Simulation summary

cobalt monoaluminide (Pm3̄m), freestanding nanowire (growth direction [100], diameter 1.74 nm), 60 atoms per unit cell, composition Al₃₀Co₃₀ by PBEsol => share of the bulk's bonds lost in the ideal cut (bonds of up to 2.93 Å) 14 %, share of undercoordinated atoms in the ideal cut 47 %
elemental rhodium (Fm3̄m), freestanding nanowire (growth direction [111], diameter 0.56 nm), 12 atoms per unit cell by r²SCAN => share of the bulk's bonds lost in the ideal cut (bonds of up to 3.23 Å) 46 %, share of undercoordinated atoms in the ideal cut 100 %
copper (Fm3̄m), freestanding nanowire (growth direction [100], diameter 0.61 nm), 9 atoms per unit cell by r²SCAN => share of the bulk's bonds lost in the ideal cut (bonds of up to 3.03 Å) 41 %, share of undercoordinated atoms in the ideal cut 89 %
niobium monoarsenide (I4₁md), freestanding nanowire (growth direction [110], diameter 0.43 nm), 4 atoms per unit cell, composition Nb₂As₂ by r²SCAN => share of the bulk's bonds lost in the ideal cut (bonds of up to 3.16 Å) 50 %, share of undercoordinated atoms in the ideal cut 100 %